{"compound": "Pd5Tl", "space_group": "Cmmm", "method": "BLYP", "calculated band gap [eV]": 0.00}
{"compound": "Hg6ZnS2Se5", "space_group": "R3m, #160", "system": "keeping the Cd6ZnS2Se5 lattice", "method": "r2SCAN", "lowest optical phonon at the zone centre (negative if imaginary) [cm⁻¹]": 12.33}
{"compound": "lithium yttrium ruthenium oxide (LiY2RuO6)", "space_group": "P2_1/c, #14", "method": "SevenNet-l3i5 (machine-learned potential)", "remark": "not the ground state", "formation energy [eV per atom]": -2.43}
{"compound": "TaMn4Rh", "space_group": "F-43m", "method": "r2SCAN", "formation energy [eV per atom]": 0.13}
{"compound": "1T-PtSe2", "space_group": "P-3m1, #164", "method": "r2SCAN+D3(BJ)", "density of states within about 0.2 eV of the Fermi level [states/eV per atom]": 0.139, "mean Fermi velocity [10⁵ m/s]": 3.427}
{"compound": "SrGe3Si", "space_group": "I4mm, #107", "method": "MS-PBEl", "formation energy [eV per atom]": -0.13}
{"compound": "zirconium vanadium nitride (ZrV2N)", "space_group": "P4/nmm, #129", "system": "keeping the ZrTa2N lattice", "method": "r2SCAN", "remark": "doubtful", "resistivity from phonons at 300 K (in the basal plane) [μΩ cm]": 254.4, "resistivity from phonons at 300 K (along c) [μΩ cm]": 289.1, "electron-phonon coupling constant λ": 2.072, "electrons' mean free path at 300 K [nm]": 0.726}
{"compound": "ZnLaYAl intermetallic", "space_group": "F-43m, #216", "method": "HSE06", "bulk modulus [GPa]": 57}
{"compound": "YScSeS", "space_group": "Cm", "method": "HSE06", "volume [Å³ per atom]": 20.7}
{"compound": "Sr2CuO2Se", "space_group": "P4/mmm, #123", "method": "LDA+U", "density of states within about 0.4 eV of the Fermi level [states/eV per atom]": 0.332}
{"compound": "NbPt2 intermetallic", "space_group": "I4/mmm, #139", "method": "MACE-MPA-0 (machine-learned potential)", "shear modulus (Hill average) [GPa]": 47.08, "Young's modulus (Hill average) [GPa]": 132.7, "elastic constant C11 [GPa]": 269.6, "elastic constant C12 [GPa]": 268.9, "elastic constant C13 [GPa]": 167.2, "elastic constant C33 [GPa]": 464.9}
{"compound": "tantalum tungsten nitride (Ta7WN8)", "space_group": "P-3m1, #164", "method": "r2SCAN", "calculated band gap [eV]": 0.00}
{"compound": "Ba2MnZn2As2O2", "space_group": "I4/mmm", "system": "-1% biaxial strain in the (001) plane", "method": "AM05", "density of states within about 0.2 eV of the Fermi level [states/eV per atom]": 0.343, "spin polarisation near the Fermi level [%]": -76.08, "largest spin moment on one atom [μB]": 4.074}
{"compound": "AlB4N5", "space_group": "Imm2, #44", "system": "at 3 GPa", "method": "r2SCAN", "remark": "without LO-TO splitting", "highest zone-center phonon frequency [cm⁻¹]": 1171}
{"compound": "TiMo2SiC4", "space_group": "P3m1, #156", "method": "HSE06", "volume [Å³ per atom]": 12.1}
{"compound": "Mn2CoGa intermetallic", "space_group": "F-43m, #216", "method": "r2SCAN", "remark": "doubtful: the run may have ended in a false, metastable or unconverged electronic or spin state", "volume [Å³ per atom]": 12.8}
{"compound": "LaYCu2Al6", "space_group": "Amm2", "method": "PBEsol", "formation energy [eV per atom]": -0.46}
{"compound": "BaHfN2", "space_group": "P4/nmm", "method": "HSE06", "lowest optical phonon at the zone centre (negative if imaginary) [cm⁻¹]": 68.90}
{"compound": "potassium lithium sulfide (KLiS)", "space_group": "P-6m2, #187", "method": "DSH", "calculated smallest direct gap [eV]": 4.758}
{"compound": "CoCuSn2 intermetallic", "space_group": "P-3m1, #164", "method": "PET-OMat-S (machine-learned potential)", "volume [Å³ per atom]": 18.1}
{"compound": "Sr6Bi3I2Br", "space_group": "C2/m, #12", "method": "BLYP", "volume [Å³ per atom]": 43.9}
{"compound": "tetragonal SiS2", "system": "+1.5% uniaxial strain parallel to [110]", "method": "r2SCAN", "energy relative to the unstrained cell [meV/atom]": 0.410, "uniaxial stress, positive in tension [GPa]": 0.448}
{"compound": "Rb2YBiTe4", "space_group": "P2/m", "method": "B3PW91", "calculated smallest direct gap [eV]": 2.604}
{"compound": "RbNiAsF6", "space_group": "P3, #143", "method": "HSE06", "calculated band gap [eV]": 5.44}